Simulation summary

SevenNet-0 (machine-learned potential) run on TiScAl2O6 (R3) finished: bulk modulus K = 185 GPa